Calculated properties

Task: estimate the HSE06@PBE result for ZrGeO₄ in Cmmm, #65 (under uniaxial strain of +2% in the [100] direction).
Answer: computed smallest valence-to-conduction band gap at the same k-point 3.161 eV

Task: estimate the r2SCAN meta-GGA result for HfZr2Ti3N6 in C2/m (-0.5% biaxial strain in the (001) plane).
Answer: mean atomic volume 10.8 Å^3/atom

Task: estimate the AM05 result for GaAl₄P₅ in I4̄m2, #119 ((001) plane strained biaxially by +1%, remaining dimensions unchanged).
Answer: computed Eg 1.48 eV

Q: What does GGA-PBEsol give for A-site-ordered BaLaMn₂O₆ (spin polarization neglected) (remark: doubtful: it includes the strain energy of another functional's geometry)?
A: The energy relative to the FM-initialized state is 965.7 meV per Mn atom.